## Ti2Ru5Ir (Amm2)
DFT-LDA results
electronic density of states near the Fermi level (within about 0.2 eV): 1.085 states/eV per atom

## CdTe (No. 160)
PET-OMat-S (machine-learned potential) results
formation enthalpy: -0.46 eV/atom
lab value: CdTe (F-43m): formation enthalpy -102.6 kJ/mol (298 K)

## Cs4AuIBrCl (No. 10)
DFT (PBEsol) results
average volume per atom: 46.9 Å³ per atom

## Cd2Sn2BiAs3 (No. 5)
SOGGA results
calculated Eg: 0.00 eV

## Ag3NbSeTe3 (No. 160)
DFT (PBEsol) results
lowest zone-centre optic mode frequency (negative when imaginary): 31.21 1/cm

## Au5InAl4 (No. 123)
TM results
electronic density of states near the Fermi level (within about 0.2 eV): 0.342 states/eV per atom

## BaTl2Se4 (No. 66)
rev-vdW-DF2 results
harmonic average of the effective mass of holes over crystal directions: 0.865 m_e
VRH shear modulus G: 12.82 GPa
VRH-averaged elastic modulus E: 33.03 GPa
ν_VRH: 0.288
vL (polycrystal): 2.648 km/s

## Mg2SeTe (No. 166), -0.5% uniaxial strain along [1-100]
LAK results
E_strained − E_unstrained: 0.180 meV per atom
uniaxial stress (tension positive): -0.463 GPa